Task: estimate the r²SCAN+rVV10 result for ZnTi$_{2}$Te$_{4}$ (No. 12).
Answer: DOS near E$_{F}$ (about ±0.2 eV) 0.783 states/eV per atom

Q: What does r²SCAN+rVV10 give for HfTi$_{2}$Se$_{6}$ (No. 12)?
A: The DOS near E$_{F}$ (about ±0.2 eV) is 0.126 states/eV per atom.